dielectric-dependent range-separated hybrid r²SCAN predicts that tungsten occupying one selenium site in a single layer of 2H-WSe2 in vacuum with both in-plane lattice constants expanded by 2% (remark: such values missed their lab check) has an acceptor ionization energy (1−/0) of 1.66 eV, a (1−/0) acceptor level below the conduction band of 0.63 eV and an absolute (0/-1) transition level (vacuum level = 0) of -4.19 eV. DD-RSH-CAM predicts that a Zr substitutional on Sc in cubic Sc2O3 (site 8a, first coordination shell 6 × O, average site–O distance 2.12 Å) (remark: less sure for a partly filled d or f shell; the host's gap may be too wide; this method missed its lab check) has a (0/1+) donor level above the valence band of 5.97 eV, a donor ionization energy (0/1+) of 1.31 eV, an acceptor ionization energy (1−/0) of 6.26 eV and a (1−/0) acceptor level below the conduction band of 1.01 eV. DFT (r2SCAN) predicts that Ir on In's site in zinc-blende InP (F-43m) (net spin 0 μB at charge +2 and 1 μB at charge +1) (remark: this method missed its lab check) has a (1+/2+) double donor level above the valence band of 0.19 eV and a (1+/2+) double donor level below the conduction band of 0.84 eV. hybrid DFT (HSE06) predicts that the H interstitial complexed with a S substitutional in c-Si (total magnetic moment 0 μB for q = +1 and 1 μB for q = 0) (remark: depends on the cell's size) has a (0/1+) donor level above the valence band of 1.10 eV and a donor ionization energy (0/1+) of 0.04 eV.